Ga3NPAs [#156] | PET-OMat-S (machine-learned potential) | lowest ω_opt(Γ) (< 0 if imaginary): 56.42 cm^-1